- Si, tin–nitrogen defect pair (Sn$_{Si}$–N$_{Si}$), charge +1, atom: Sn with 1 N at 2.41 Å and 3 Si at 2.57 Å, part of the defect: HSE06 ΔSCF on r2SCAN geometries (remark: such values missed their lab check, which had only other elements; one k-point can split like atoms by about 0.3 eV) Sn 3d XPS chemical shift vs. Sn on the Si site (q = 0) 1.21 eV
- rutile SnO2 (space group P42/mnm), Rh on Sn's site, charge -1, atom: Sn with 6 O at 2.04 to 2.09 Å, 3.2 Å from the defect: PBEsol ΔSCF on r2SCAN geometries (remark: such values missed their lab check, which had only other elements) change in tin 3d binding energy from its perfect-crystal value -0.56 eV